First-principles data

ωB97M-V/SMD//B3LYP-D4 gives NH3-mediated hydrolytic cleavage of the Si–Si bond of the silicon model cluster SiHF2-SiH3 in water (with 3 extra explicit water molecules and 1 M etchant, via an associative route other than the lowest route identified) (remark: this method missed its lab check) a ΔG‡(25 °C, largest rise from reactants or any earlier minimum) of 54.5 kJ/mol.
LAK + Boltzmann transport with a constant mean free path predicts that Ta2NiSe7 [C2/m, #12] (relaxed using the r2SCAN functional, b the shortest axis and c the longest) (remark: the same calculation in r2SCAN missed its lab check; without dispersion, so weakly bound layers or chains may lie too far apart; its Fermi surface is small, so slight doping could change this greatly; so anisotropic that a polycrystal's value can lie far from the mean) has an ordinary Hall effect (OHE) coefficient averaged over orientations at 295 K (weak field, negative for electrons) of 44.6 ×10⁻¹⁰ m³/C.
r2SCAN predicts that Ge_3≡Ge• with added SH near the interface of Al2O3 on Ge(001) (depth 0.5 Å in the Ge, lower (001) face against Al2O3, interface 2) (remark: one site in one model; this method missed its lab check) has a S-H bond distance, charge state 0 of 1.346 Å, a harmonic wavenumber of the S-H stretching vibration for charge state 0 of 2638 cm^-1, a fundamental S-H stretch frequency (anharmonic), charge state 0 of 2535 cm^-1, a S-D stretch frequency in the harmonic approximation, charge state 0 of 1894 cm^-1 and an anharmonic fundamental S–²H stretch wavenumber, charge state 0 of 1841 cm^-1.
HSE06 predicts that the Li_Mg defect in MgO (magnesia) [Fm-3m, #225] (spin-1/2 center with net charge 0 and nearly C4v symmetry) (remark: HSE06, which gave the structure, may spread the hole too far) has a total spin-up minus spin-down population of the Li atoms of 0.00 electrons, a total spin-up minus spin-down population of the Mg atoms of -0.03 electrons and a total spin-up minus spin-down population of the O atoms of 1.03 electrons.
PBEsol predicts that a cluster of 5 Pt atoms on the bare RuAl(110) surface (most stable cluster geometry obtained, surface reaction not included) (remark: the same calculation in r2SCAN+rVV10 missed its lab check; a larger cell may hold a lower, longer shape) has a binding energy per atom relative to isolated adatoms (positive = bound) of 0.26 eV, an energy required to detach a single atom from the cluster onto the bare surface as an isolated adatom of 0.48 eV, an excess energy per atom relative to the bulk metal of 0.07 eV and an E_frag (3 + 2 atoms, fragments adsorbed) of 0.50 eV.
PBEsol predicts that the band of the wag of NH2 bonded to two Hf (2 modes per cell) at the reacting site after the step N-H* + HfCl4 → N-HfCl3* + HCl on aminated monoclinic HfO2(001), with 3.8 bridging NH2 and 3.8 bridging OH per nm² (1.1 nm² cell) (remark: not checked against measurements; the product may have lower forms; rough, from few k-points) has a sum of the two in-plane components of the infrared intensity per cell of 570 km/mol.
r²SCAN+rVV10 predicts that the reaction O-Al(iBu)2* + H2O → O-Al(iBu)(OH)* + isobutane (co-reactant's ligand exchange; following O-H* + Al(iBu)3 → O-Al(iBu)2* + isobutane; the grafted Al is bonded to one O and one OH of the surface) on hydroxylated α-Al2O3(0001), with 15.3 bridging OH per nm² (simulation box cross-sectional area: 1.37 nm2) (remark: not checked against measurements) has an adsorption energy prior to reaction (negative values indicate binding) of -0.75 eV, an energy of the separated products relative to the separated reactants of -1.77 eV, a reaction energy ΔE_r before product desorption, referenced to the separated reactants of -2.21 eV and a desorption energy of the gaseous byproduct of 0.45 eV.
DD-r²SCAN predicts that the Pt_Si defect in beta-carborundum (total spin moment of 2 μB in the 0 charge state and 3 μB in the -1 charge state) (remark: the spin is unsure; such values missed their lab check) has a reorganisation energy λ for q = 0, starting at the q = -1 equilibrium geometry of 0.27 eV, a S_HR in charge state 0, from the geometry of charge state -1 of 4.1, an effective vibrational energy ħΩ of the charge 0 state along the 0/-1 configuration coordinate of 57 meV, a reorganisation energy λ for q = -1, starting at the q = 0 equilibrium geometry of 0.31 eV, a S_HR in charge state -1, from the geometry of charge state 0 of 4.5 and an effective vibrational energy ħΩ of the charge -1 state along the 0/-1 configuration coordinate of 59 meV.
RPBE//r²SCAN+rVV10 predicts that the etch reaction SnF4(s) + 3 Htfac(g) → SnF(tfac)3(g) + 3 HF(g) (tfac = trifluoroacetylacetonate) of SnF4(s) [I4/mmm] (remark: only r2SCAN+rVV10 has a lab check's verdict) has a ΔE_rxn per atom removed (overall reaction) of 1.20 eV.
binary-encounter-Bethe (BEB) theory on G0W0 levels//ωB97X-D3(BJ) predicts that gaseous Si5H12 (name: neopentasilane) (remark: not checked against measurements) has a total electron ionization cross section at 100 eV of 20.6 Å², a total electron ionization cross section at 200 eV of 14.9 Å², a total electron ionization cross section at 500 eV of 8.15 Å² and a total electron ionization cross section at 1000 eV of 4.79 Å².
DD-PBE0 on HSE06 geometries predicts that a nearest-neighbor Ga_Zr–Vac_O pair in baddeleyite (zirconium oxide) (charge -2, spin 1/2, on the O site with 3 Zr at a mean 2.09 Å, about C1 symmetry, nucleus: Zr with 7 O at 2.09 to 2.27 Å, 3.36 Å from the atom with the most spin) (remark: hardly checked against measurements for such a metal; the orbital term is left out, and may be large; the isotropic part lacks core polarization) has a ⁹¹Zr anisotropic hyperfine coupling constant b (A∥ = a + 2b) of -3.28 MHz.
HSE06 predicts that near-interface Mg_In in an a-HfO2/a-In3GaZn2O8 stack (1.1 Å from interface 2 in a-In3GaZn2O8, coordinated by 6 O) (remark: one site in one model; this method missed its lab check) has an isotropic O-17 hyperfine coupling constant of the atom with the largest spin density, charge state 0 of -50.8 MHz.